Calculated properties

| crystal | symmetry | case | method | computed band gap [eV] | measured |
|---|---|---|---|---|---|
| C7H4BrNS | P2_1, No. 4 | - | HSE06+D3 | 3.4 | - |
| wurtzite ZnS | P63mc | started as wurtzite | DFT-HSE06 | 3.5 | band gap = 3.91 eV (2H, 2 K, gap at Gamma) |
| SbAl2B2As5 | R3m, No. 160 | - | DFT-HSE06 | 0.0 | - |
| Ga2AlAs2Sb | P3m1, No. 156 | - | DFT-HSE06 | 0.2 | - |
| Nb2CrB6 | P6/mmm, No. 191 | - | DFT-PBEsol | 0.0 | - |
| CuNiO2 | Pmmm, No. 47 | -0.5% uniaxial strain along [010] | HISS | 0.0 | CuNiO2 (phase not stated): band gap = 2.4 eV (sol-gel film on p-Si) |
| TiCrP8 | C2 | - | DFT-HSE06 | 0.0 | - |
| Mo4Se3 | R-3m, No. 166 | - | DFT-r2SCAN | 0.0 | - |